compound; system; method; remark; initial-state C 1s binding energy shift due to the defect, for a single atom 1.1 Å from the defect centre [eV]; initial-state Si 2p binding energy shift due to the defect, for a single atom 1.8 Å from the defect centre [eV]; initial-state Si 2p binding energy shift due to the defect, for a single atom 2.0 Å from the defect centre [eV]; initial-state C 1s binding energy shift due to the defect, for a single atom 2.2 Å from the defect centre [eV]; initial-state Si 2p binding energy shift due to the defect, for a single atom 2.3 Å from the defect centre [eV]; initial-state C 1s binding energy shift due to the defect, for a single atom 2.3 Å from the defect centre [eV]
SiO2 on the polar faces of 4H-SiC (model 3); "interstitial H (charge +1; 4.5 Å into the 4H-SiC from the interface at the Si face (0001) of 4H-SiC; nearest its centre are H at 0.0 Å, C at 1.1 Å and Si at 1.8 Å) in a stack"; PBEsol on HSE06 geometries; "atoms' shifts narrowly missed their lab check; one small model of the interface"; 1.59; 1.06; 0.78; 0.57; 0.55; 0.60